Simulation summary

Compound	Symmetry	System	measured	Theory	Remark	Result
MgPdGa	Pnma	(010) slab, d_slab = 4.2 Å	-	GAM	doubtful	density of states within about 0.2 eV of the Fermi energy 0.408 states/eV per atom
TlIO3	R3m	neutral Tl vacancy defect (v(Tl)), relative to the pure elements, supercell of 45 atoms	-	SevenNet-0 (machine-learned potential)	-	defect formation enthalpy ΔHf 2.07 eV
RbKMgH4	I4mm	(100) surface, 10.1 Å film	-	PET-MAD-S 1.6 (machine-learned potential)	-	surface formation energy 0.41 J m⁻²
Cu2CdSiS2Se2	Fmm2	-	-	MACE-MPA-0 (machine-learned potential)	-	formation enthalpy -0.45 eV/atom
SrCuGaSi2	I-4m2	(100) slab, d_slab = 6.4 Å	-	r2SCAN	-	mean nearest-neighbor separation 2.598 Å; separation of the film's two opposite outermost atomic planes 4.760 Å; shortest interatomic distance 2.391 Å
MnPtF6	R-3	(10-10) slab, d_slab = 7.6 Å	-	r2SCAN+rVV10	not the ground state	total magnetic moment per atom 0.53 Bohr magnetons per atom
alpha-cristobalite GeO2	-	H-on-O substitution (H(O)), 1 of 16 replaced	undoped GeO2 (rutile, P42/mnm): band gap = 4.6 eV	DD-r2SCANH	doubtful	computed widest DOS gap near the Fermi level EF 3.395 eV
TiMoSiC3	P3m1	neutral Mo vacancy defect (v(Mo)) (site 2 of 2), relative to the pure elements, supercell of 48 atoms	-	PBEsol	-	defect formation enthalpy ΔHf 3.31 eV
ordered InAs0.2Sb0.8	C2/m	neutral In on the Sb site (In(Sb)) (site 1 of 2), 30-atom supercell	-	r2SCAN	-	density of states within about 0.4 eV of the Fermi energy 0.476 states/eV per atom
ordered PbSe0.5Te0.5	C2/m	neutral Se on the Pb site (Se(Pb)) (site 1 of 2), 36-atom supercell	-	revTPSS	-	computed ε(lowest unoccupied) − ε(highest occupied) 0.000 eV
PdNiF6	R-3	(10-10) slab, d_slab = 4.3 Å	-	HSE12	doubtful: the run may have ended in a false, metastable or unconverged electronic or spin state	work function φ 8.94 eV
Zn3SSeTe	Pm	neutral Se vacancy defect (v(Se)) (site 1 of 2), 24-atom supercell	-	PBEsol+D3	-	computed widest DOS gap near the Fermi level EF 0.853 eV; computed ε(lowest unoccupied) − ε(highest occupied) 0.853 eV